First-principles data

Task: estimate the PBEsol on HSE06 geometries result for lutetium at the hafnium position adjacent to lutetium at the hafnium position in monoclinic HfO₂ (charge -1, spin 1/2, about C1 symmetry, nucleus: O with 2 Hf at 2.00 to 2.12 Å and 1 Lu at 2.15 Å, 2.85 Å from the atom with the most spin) (remark: this charge is never the stable one).
Answer: ¹⁷O A_iso -6.55 MHz, electron–nuclear dipolar coupling constant T for ¹⁷O (A∥ = A_iso + 2T) -9.55 MHz, nuclear quadrupole coupling constant of ¹⁷O -1.23 MHz and N↑ − N↓ in the atom's Voronoi cell 0.061 electrons

Task: estimate the PBEsol on HSE06 geometries result for B on Mg's site next to F on O's site in MgO (Fm-3m) (charge +1, spin 1/2, about Cs symmetry, nucleus: O with 5 Mg at 1.97 to 2.06 Å, 2.77 Å from the atom with the most spin, mean of 2 alike).
Answer: ¹⁷O A_iso -45.6 MHz, electron–nuclear dipolar coupling constant T for ¹⁷O (A∥ = A_iso + 2T) -4.70 MHz, nuclear quadrupole coupling constant of ¹⁷O 1.19 MHz and N↑ − N↓ in the atom's Voronoi cell 0.043 electrons

Task: estimate the HSE result for carbon at the oxygen position adjacent to magnesium at the hafnium position in HfZrO₄ (Pc) (polar orthorhombic phase, Hf and Zr in alternate (001) planes, charge -1, spin 1/2, on the O site with 2 Hf and 1 Zr at a mean 2.11 Å, about C1 symmetry, nucleus: O with 2 Hf at 2.06 to 2.38 Å and 2 Zr at 2.14 to 2.18 Å, 2.51 Å from the atom with the most spin).
Answer: ¹⁷O A_iso -28.3 MHz, electron–nuclear dipolar coupling constant T for ¹⁷O (A∥ = A_iso + 2T) -5.66 MHz, nuclear quadrupole coupling constant of ¹⁷O -1.19 MHz, asymmetry parameter η 0.35, N↑ − N↓ in the atom's Voronoi cell 0.043 electrons and s contribution to the site's PAW-sphere spin magnetisation 0.003 electrons

Q: What does PBEsol on HSE06 geometries give for gallium at the aluminum position adjacent to an aluminum vacancy defect in corundum (Al₂O₃) (charge -1, spin 1, about C1 symmetry, nucleus: O with 3 Al at 1.87 to 1.99 Å, 7.0 Å from the atom with the most spin)?
A: The ¹⁷O A_iso is -12.7 MHz, the electron–nuclear dipolar coupling constant T for ¹⁷O (A∥ = A_iso + 2T) is -43.0 MHz, the nuclear quadrupole coupling constant of ¹⁷O is -7.90 MHz and the N↑ − N↓ in the atom's Voronoi cell is 0.560 electrons.

Task: estimate the HSE result for tin at the indium position adjacent to an oxygen interstitial in cubic In₂O₃ (charge 0, spin 1/2, on the In site with 6 O at a mean 2.19 Å, about C1 symmetry, nucleus: O with 1 Sn at 2.04 Å, 1 In at 2.11 Å and 1 O at 2.14 Å, part of the defect and with the most spin) (remark: this charge is never the stable one).
Answer: ¹⁷O A_iso -42.3 MHz, electron–nuclear dipolar coupling constant T for ¹⁷O (A∥ = A_iso + 2T) -95.9 MHz, nuclear quadrupole coupling constant of ¹⁷O -10.3 MHz, asymmetry parameter η 0.71, N↑ − N↓ in the atom's Voronoi cell 0.601 electrons and s contribution to the site's PAW-sphere spin magnetisation 0.010 electrons

Q: What does PBEsol on HSE06 geometries give for manganese at the titanium position in anatase (TiO₂) (charge +1, spin 2, about Cs symmetry, nucleus: O with 1 Mn at 1.84 Å and 2 Ti at 1.95 to 1.99 Å, 1.84 Å from the atom with the most spin) (remark: a lower, rearranged state exists; a state with opposed spins is lower; the ground state is unsure; not a gapped ground state in this method)?
A: The ¹⁷O A_iso is 0.98 MHz, the electron–nuclear dipolar coupling constant T for ¹⁷O (A∥ = A_iso + 2T) is 2.29 MHz, the nuclear quadrupole coupling constant of ¹⁷O is -3.31 MHz and the N↑ − N↓ in the atom's Voronoi cell is 0.055 electrons.

Q: What does PBEsol on HSE06 geometries give for mercury at the tin position in rutile SnO₂ (charge -1, spin 1/2, about C2h symmetry, nucleus: O with 2 Sn at 2.03 Å and 1 Hg at 2.18 Å, 2.18 Å from the atom with the most spin, mean of 2 alike)?
A: The ¹⁷O A_iso is -40.2 MHz, the electron–nuclear dipolar coupling constant T for ¹⁷O (A∥ = A_iso + 2T) is -24.7 MHz, the nuclear quadrupole coupling constant of ¹⁷O is 7.72 MHz and the N↑ − N↓ in the atom's Voronoi cell is 0.158 electrons.

Q: What does PBEsol on HSE06 geometries give for Fe on Ga's site next to interstitial H in β-Ga2O3 (C2/m) (charge 0, spin 2, on the Ga site with 6 O at a mean 2.00 Å, about C1 symmetry, nucleus: O with 2 Ga at 1.81 to 1.82 Å and 1 Fe at 1.99 Å, 1.99 Å from the atom with the most spin)?
A: The ¹⁷O A_iso is -14.4 MHz, the electron–nuclear dipolar coupling constant T for ¹⁷O (A∥ = A_iso + 2T) is -1.01 MHz, the nuclear quadrupole coupling constant of ¹⁷O is 5.74 MHz and the N↑ − N↓ in the atom's Voronoi cell is 0.093 electrons.

Task: estimate the r2SCAN on HSE06 geometries result for manganese at the zirconium position in baddeleyite (ZrO₂) (charge 0, spin 3/2, about C1 symmetry, nucleus: O with 1 Mn at 1.93 Å and 2 Zr at 2.18 to 2.21 Å, 1.93 Å from the atom with the most spin) (remark: in a test radical the isotropic part was over 25% off the all-electron value).
Answer: ¹⁷O A_iso -0.53 MHz and electron–nuclear dipolar coupling constant T for ¹⁷O (A∥ = A_iso + 2T) 4.10 MHz

Task: estimate the HSE result for Fe on Ge's site in rutile GeO2 (P42/mnm) (charge -1, spin 5/2, about D2h symmetry, nucleus: O with 2 Ge at 1.83 Å and 1 Fe at 1.99 Å, 1.99 Å from the atom with the most spin, mean of 2 alike).
Answer: ¹⁷O A_iso -16.1 MHz, electron–nuclear dipolar coupling constant T for ¹⁷O (A∥ = A_iso + 2T) -2.26 MHz, nuclear quadrupole coupling constant of ¹⁷O 6.88 MHz, asymmetry parameter η 0.51, N↑ − N↓ in the atom's Voronoi cell 0.082 electrons and s contribution to the site's PAW-sphere spin magnetisation 0.009 electrons

Task: estimate the r2SCAN on HSE06 geometries result for hafnium at the yttrium position adjacent to zirconium at the yttrium position in cubic Y₂O₃ (Ia3̄) (charge +1, spin 1/2, on the Y site with 6 O at a mean 2.28 Å and the Y site with 6 O at a mean 2.28 Å, about C1 symmetry, nucleus: O with 1 Zr at 2.26 Å and 3 Y at 2.28 to 2.36 Å, 2.26 Å from the atom with the most spin) (remark: in a test radical the isotropic part was over 25% off the all-electron value).
Answer: ¹⁷O A_iso -14.3 MHz and electron–nuclear dipolar coupling constant T for ¹⁷O (A∥ = A_iso + 2T) -1.56 MHz

Task: estimate the PBEsol on HSE06 geometries result for sulfur at the oxygen position adjacent to tin at the silicon position in alpha-quartz SiO₂ (P3₂21) (charge -1, spin 1/2, about C1 symmetry, nucleus: O with 1 Si at 1.57 Å and 1 Sn at 2.00 Å, 2.0 Å from the atom with the most spin).
Answer: ¹⁷O A_iso -21.5 MHz, electron–nuclear dipolar coupling constant T for ¹⁷O (A∥ = A_iso + 2T) -1.74 MHz, nuclear quadrupole coupling constant of ¹⁷O -4.82 MHz and N↑ − N↓ in the atom's Voronoi cell 0.012 electrons

Q: What does DD-PBE0 on HSE06 geometries give for boron at the silicon position adjacent to nitrogen at the oxygen position in zircon-type HfSiO₄ (charge -1, spin 1/2, about Cs symmetry, nucleus: O with 1 B at 1.50 Å and 2 Hf at 2.10 to 2.18 Å, 2.56 Å from the atom with the most spin, mean of 2 alike)?
A: The ¹⁷O A_iso is -8.39 MHz, the electron–nuclear dipolar coupling constant T for ¹⁷O (A∥ = A_iso + 2T) is -3.53 MHz, the nuclear quadrupole coupling constant of ¹⁷O is -4.02 MHz and the N↑ − N↓ in the atom's Voronoi cell is 0.019 electrons.